Task: estimate the HSE result for Ge₂Bi₂Te₅ (Cm).
Answer: shortest Bi–neighbor distance in the first coordination shell 2.913 Å and first-shell Bi bond distance (max.) 3.440 Å

Q: What does SevenNet-l3i5 (machine-learned potential) give for MnV₅Cr₂ (I4/mmm)?
A: The heat of formation is -0.16 eV per atom.

When Ar (solid, Fm-3m) is measured, the band gap is 14.3 eV (solid, not at room temperature).
Task: estimate the r²SCAN+rVV10 result for hcp Ar.
Answer: calculated band gap 9.54 eV

Q: What does PET-OMat-S (machine-learned potential) give for NbRu5CoAl5 (I-4m2)?
A: The heat of formation is -0.63 eV per atom.

Task: estimate the GGA-PBEsol result for Mn₃Ni₂ (P4/mmm) (remark: doubtful).
Answer: bulk elastic modulus 172 GPa

Task: estimate the HSE result for Mg₇SnO₈ (R3̄m).
Answer: calculated band gap 0.66 eV

Q: What does r²SCAN give for CaSc₂FeSe₆ (R3̄) (remark: doubtful)?
A: The net magnetic moment μ is 0.45 μ_B/atom.

Task: estimate the HSE result for K2CdSnI6 (R3).
Answer: calculated min. direct gap 2.356 eV and hole effective mass (harmonic mean over directions) 0.725 m0